compound	symmetry	method	calculated VBM–CBM gap [eV]
Ga2Al2NAs3	P3m1	DFT (LDA)	0.0
NiRu4Si5	C2/m	hybrid DFT (HSE06)	0.0